crystal & symmetry & system & functional & remark & result \\
\hline
GaN(10-10) with NH2 singly capping each uppermost Ga and H singly capping each uppermost N, at an adsorbed HCl loading of 4.1 per nm² & - & removal of one surface atom as NH3(g), periodic surface cell, 0.99 nm² in area & r²SCAN+rVV10 & not checked against measurements; an upper bound & removal energy at the easiest site found, with any ligands taken from the surface 1.07 eV \\
AlSb & - & point defect Rh_{Al} & r²SCAN+rVV10 & - & nearest-neighbor Rh-Sb distance (charge state +2) 2.57 Å; off-center displacement of Rh (charge state +2) 0.11 Å; nearest-neighbor Rh-Sb distance (charge state +1) 2.57 Å; off-center displacement of Rh (charge state +1) 0.01 Å \\
RuCl4(ads) on NH-precovered Ru(0001) with a NH areal density of 7.9 × 10^14 cm⁻² & - & slab area 1.02 × 10⁻¹⁴ cm² per cell & RPBE//rev-vdW-DF2 & the same calculation in rev-vdW-DF2 missed its lab check on clean surfaces; it may split as it lands & adsorption energy relative to that on the clean surface (positive = destabilized) 1.86 eV \\
ordered Hf0.5Zr0.5O2 & Pc & V_{Zr}-V_{O} pair, at an O site coordinated by 1 Hf and 2 Zr (mean distance 2.11 Å), magnetic moment 1 μB in charge state +1 and 0 μB in charge state 0, metastable configuration in charge state +1 & HSE06 & such values missed their lab check & luminescence band width at 0 K for capture of an electron by the defect with charge +1 0.58 eV \\
non-crystalline In–Ga–Zn oxide with [In]:[Ga]:[Zn] = 3:2:1 & - & O atom (neighbours Ga at 1.83 Å (which has 4 O), Zn at 2.00 Å (5 O), In at 2.38 Å (6 O), In at 2.38 Å (5 O); 2.33 Å from the defect) at an O vacancy (charge +2; the missing O was bonded to 1 In, 1 Ga and 2 Zn; nearest metals Ga at 2.3 Å, Zn at 2.3 Å, Zn at 2.5 Å, In at 2.6 Å and Zn at 3.1 Å), broadening = 1 eV, energy calibrated to expt. ZnO peak & r²SCAN with a full core hole & such values missed their lab check; a learned potential made the glass & X-ray absorption onset E_onset at the O K edge (0.25 Mb criterion) 532.11 eV; intensity-weighted mean energy of the O K-edge absorption (528–548 eV) 538.21 eV; position of the 1st of 2 absorption peaks at the O K edge 533.9 eV; energy of the 2nd of 2 maxima in the oxygen K-edge X-ray absorption spectrum 543.1 eV \\
clean Mo(100) + 1.3 N/nm² & - & recoil ejection of MoN from the surface, whole MoN group kicked away from the surface along its normal, ligands shared with neighbours included, 9 Mo-Mo and 4 N-Mo surface bonds, Mo 0.60 Å below the topmost atom, 0.79 nm² slab cell at 0 K, single trajectory, 8.047 eV recoil, fragment = kicked atoms and clinging ligands, less whatever has broken away & r²SCAN molecular dynamics & - & total on-site magnetic moment of the departing fragment's atoms at 15.04 fs 1.59 μB; total on-site magnetic moment of the departing fragment's atoms at 30.85 fs 2.47 μB; total on-site magnetic moment of the departing fragment's atoms at 53.29 fs 3.74 μB; total on-site magnetic moment of the departing fragment's atoms at 75.75 fs 4.09 μB; total on-site magnetic moment of the departing fragment's atoms at 101.01 fs 4.13 μB; total on-site magnetic moment of the departing fragment's atoms at 145.92 fs 4.51 μB \\
a free-standing (-111) film of 6 cation layers cut from monoclinic (P21/c) HfO2 & - & with 2 H2O taken up on each face, doped with 1 Al for Hf and 1 interstitial H per 44 Å² cell, dopants in the second cation layer & PBEsol on r²SCAN+rVV10 geometries & not checked against measurements; sensitive to the arrangement of H & doping-induced change in the vacuum level difference (dopant-side surface minus opposite surface) -0.13 eV \\
Ge & - & point defect Cd_{Ge}, at the measured lattice, charge 0, spin 1, about C3v symmetry, nucleus: Ge with 4 Ge at 2.45 to 2.46 Å, 3.94 Å from the atom with the most spin, mean of 6 alike & PBEsol on HSE06 geometries & probably depends on the cell's size; sensitive to the k-mesh & spin-up minus spin-down electron count in the atom's Voronoi cell 0.028 electrons \\
C-type Y2O3 & - & N_{O}-F_{O} pair, charge +1, spin 1/2, about C1 symmetry, nucleus: O with 4 Y at 2.26 to 2.35 Å, 3.02 Å from the atom with the most spin & HSE06 & - & atomic p spin population ρp (PAW sphere) 0.027 electrons \\
monolayer of SnS-type Si2STe whose upper sublayer holds Si and S and whose lower sublayer holds Si and Te & - & optimized from a polar starting geometry & HSE06 on r²SCAN+rVV10 geometries & not checked against measurements; another form is lower than the polar one & computed bandgap energy 1.27 eV \\
Si(111):OH (one OH bound to each first-layer Si) & - & etch step (*Si)3Si(OH) + HF(g) + H2O(g) → (*Si)3SiF + H2O(g) + H2O(g) (HF replacing OH, with H2O as the proton's relay), simulation box with 1.15 nm² in-plane area & r²SCAN+rVV10 & not checked against measurements & combined adsorption energy E_ads of both molecules in the pre-reaction complex (negative if favourable) -1.79 eV; energy of the separated products relative to the separated reactants -0.31 eV; E(adsorbed products) − E(separated reactants) -1.53 eV; energy change on desorption of both gaseous product molecules 1.23 eV \\
gas-phase abstraction Ir(cod)Cp + H → Ir(cyclo[CH2CH2CHCHCH2CHCHCH])Cp + H2 & - & cod: 1,5-cyclooctadiene & ωB97X-D3(BJ) & - & entropy of the doublet transition state relative to the separated reactants at 298 K and 1 bar -95.0 J/(mol K); change in zero-point energy on going from the free reactants to the doublet transition state -6.5 kJ mol⁻¹ \\
C_3≡C• dangling bond near the interface of SiO2 on diamond(111) & - & 0.7 Å into the diamond from interface 1, total charge 0, reaction: C• + HF → C-F + H & HSE06 & one path at one site in one model; not checked against measurements & forward reaction barrier 3.24 eV; activation energy for the reverse reaction, Ea,r 1.07 eV; reaction energy (negative = exothermic) 2.17 eV \\
(Y,V)-codoped HfO2 in the non-polar Pbcn phase, with Y on 3.12% and V on 3.12% of cation sites & - & fully relaxed, single Hf30YVO64 SQS & r2SCAN & not checked against measurements & shortest pseudocubic lattice parameter 4.906 Å; bpc (apc ≤ bpc ≤ cpc) 5.213 Å; max(apc, bpc, cpc) 5.738 Å \\
Ir interstitial in a-ZrO2 & - & charge state +1, EF at midgap, averaged over the lowest-energy site of each cell & DD-PBE0 on r²SCAN geometries & not checked against measurements; a learned potential made the glass & solution energy relative to an isolated Ir atom -4.33 eV \\
hydroxylated (0001) surface of α-Al2O3 at a bridging OH coverage of 15.3 nm⁻² & - & band of the C-C stretch of CH2 bonded to C and Si (mixed with the C-C stretch of CH3 bonded to C; rock of CH3 bonded to C; the lower in wavenumber of 2 such; one mode per cell) at the reacting site after the step O-H* + Si(nPr)Cl3 → O-Si(nPr)Cl2* + HCl, computational cell 1.4 nm² in area & rev-vdW-DF2 & not checked against measurements; the product may have lower forms & IR band intensity per simulation cell (electric field along the surface normal) 20 km/mol \\